DFT results

When CuAu I (monocrystalline with (111) top facet, current flow along [1-10], zero surface specularity) is calculated with RPBE + a Boltzmann size-effect model (remark: not checked against measurements; its bulk resistivity comes from a calculation that missed its lab check; the lattice has imaginary phonons at 295 K in one or more functionals), the resistivity of a 5 nm wide square wire at 295 K is 20.3 μΩ·cm, the resistivity of a 10 nm wide square wire at 295 K is 11.7 μΩ·cm and the resistivity of a 20 nm wide square wire at 295 K is 7.39 μΩ·cm. When hexagonal Re₃N (P-6m2) (monocrystalline with (11-20) top facet, current flow along [1-100], zero surface specularity) is calculated with r2SCAN + a Boltzmann size-effect model (remark: not checked against measurements; its bulk resistivity comes from a calculation that missed its lab check), the resistivity of a 5 nm wide square wire at 295 K is 34.0 μΩ·cm, the resistivity of a 10 nm wide square wire at 295 K is 25.1 μΩ·cm and the resistivity of a 20 nm wide square wire at 295 K is 20.7 μΩ·cm. We ran r2SCAN + a Boltzmann size-effect model on D011 Al₃Ni (monocrystalline with (110) top facet, current flow along [001], zero surface specularity) (remark: not checked against measurements; its bulk resistivity comes from a calculation that missed its lab check) and found that its resistivity of a 5 nm wide square wire at 295 K is 40.9 μΩ·cm, its resistivity of a 10 nm wide square wire at 295 K is 28.5 μΩ·cm and its resistivity of a 20 nm wide square wire at 295 K is 21.8 μΩ·cm. When L12 TaIr3 (Pm-3m) (averaged over orientations, single crystal with fully diffuse surfaces) is calculated with RPBE + a Boltzmann size-effect model (remark: not checked against measurements; its bulk resistivity comes from a calculation that missed its lab check), the resistivity of a 5 nm wide square wire at 295 K is 35.7 μΩ·cm, the resistivity of a 10 nm wide square wire at 295 K is 22.5 μΩ·cm, the resistivity of a 20 nm wide square wire at 295 K is 15.7 μΩ·cm and the resistivity of a 50 nm wide square wire at 295 K is 11.5 μΩ·cm.